| formula | space group | case | theory | surface energy [J/m²] |
|---|---|---|---|---|
| Rb₂SbF₅ | Cmcm, no. 63 | (001) facet, d_slab = 6.8 Å | r2SCAN meta-GGA | 0.27 |
| intermetallic MgYAu₂ | P4/mmm, no. 123 | (110) facet, d_slab = 4.8 Å | MS0 | 0.92 |
| Zn2Al3 | P-3m1 | (0001) surface, 11.5 Å film | PET-OMAD-S (machine-learned potential) | 0.82 |
| MgYPdAu | F-43m | (110) surface, 7.2 Å film | DFT (PBEsol) | 1.09 |